Within r2SCAN with spin-orbit coupling, GaSbSe in No. 164 is found to have a signed inversion gap at the r2SCAN level (positive if normal, negative if inverted) of -0.12 eV.